| Crystal | Space group | Case | Theory | Remark | Result |
|---|---|---|---|---|---|
| B2 VRu | - | substitutional Bi impurity at the Ru site, 1 in 16 | DFT (r2SCAN) | - | density of states within about 0.4 eV of the Fermi level 1.417 states/eV per atom |
| In2SeS | P3m1 | substitutional As impurity at the Se site (site 2 of 3), 1 in 9 | r²SCAN+rVV10 | - | substitution energy 1.92 eV |
| Ti2Mo5 | R-3m | - | DFT-PBEsol | - | energy of formation -0.15 eV per atom |
| WRhPt3Ni | Cmcm | (110) surface, 8.1 Å film | AM05 | - | density of states within about 0.2 eV of the Fermi level 1.288 states/eV per atom; spin polarisation near the Fermi level -16.77 %; largest spin moment on one atom 0.573 μB |
| HfPt3Se8 | P-3m1 | - | r²SCAN+D3(BJ) | - | lattice constant a 3.725 Å; lattice constant c 22.14 Å |
| thallium arsenic selenide (Tl3AsSe3) | R3m | (11-20) face, 9.8 Å film | DFT-PBEsol | - | electron affinity 3.58 eV |
| Li3As | P63/mmc | - | TPSS | - | calculated widest gap near the Fermi level 0.681 eV; calculated gap between filled and empty levels 0.681 eV |
| AuAl7 | Fm-3m | substitutional Zn impurity at the Al site (next to 12 Al), 1 in 56 | hybrid DFT (HSE06) | doubtful | density of states within about 0.4 eV of the Fermi level 0.313 states/eV per atom |
| Mg4AgIn5 | P4/mmm | (110) face, 4.5 Å film | hybrid DFT (HSE06) | doubtful: it includes the strain energy of another functional's geometry | surface energy 0.64 J/m² |
| LaAuO3 | P21/m | neutral interstitial Cu, 30-atom cell, from the pure elements | hybrid DFT (HSE06) | - | defect formation energy 2.00 eV |
| L10 CoNi | P4/mmm | (110) surface, 10.3 Å film | DFT-PBEsol | - | density of states within about 0.2 eV of the Fermi level 1.293 states/eV per atom; spin polarisation near the Fermi level -72.87 %; largest spin moment on one atom 1.899 μB |
| ZnSnPSb | Cc | (010) face, 4.2 Å film | DFT (r2SCAN) | - | electron affinity 4.28 eV |
| TiTaNb2C3 | R3m | neutral Ta-on-Ti antisite, 28-atom cell, from the pure elements | DFT (r2SCAN) | - | defect formation energy 0.35 eV |
| Mg8La | I4/mmm | - | hybrid DFT (HSE06) | - | calculated band gap 0.00 eV |
| Y3NiAl3 | P-1 | - | DFT (r2SCAN) | - | lattice constant a 3.909 Å; lattice constant b 5.954 Å; lattice constant c 14.39 Å |
| platinous sulfide (PtS) | P42/m | substitutional Si impurity at the S site, 6.25% Si | WC | - | calculated gap between filled and empty levels 0.000 eV |
| Ti3ZrO | Pm-3m | - | HSE12s | - | density of states within about 0.4 eV of the Fermi level 0.563 states/eV per atom |
| W3Ru3Pt2 | Pmmm | - | OFR2 | - | density of states within about 0.4 eV of the Fermi level 0.643 states/eV per atom |
| TlHBr2 | - | (100) surface slab, about 7 Å thick (on the ordered crystal's own axes) | DFT (LDA) | - | electron affinity 3.68 eV |
| B2PAs | I-42d | (110) face, 8.2 Å film | DFT (r2SCAN) | - | electron affinity 4.88 eV |
| Y5Pd4Ga | P4/mmm | (110) face, 4.9 Å film | DFT-PBEsol | - | density of states within about 0.2 eV of the Fermi level 0.736 states/eV per atom |
| Ba2CdB2O6 | C2/m | (100) surface, 12.7 Å film | hybrid DFT (HSE06) | - | mean distance to the nearest neighbour 1.709 Å; distance between the film's outermost nuclei 12.26 Å; shortest distance between two atoms 1.341 Å |
| BiGaO3 | Cm | - | hybrid DFT (HSE06) | - | hole mass (harmonic mean over directions) 0.961 m_e |
| Nb3TeCl7 | P-3m1 | sheet, 2 layers | rVV10 | - | cleavage energy 0.32 J/m² |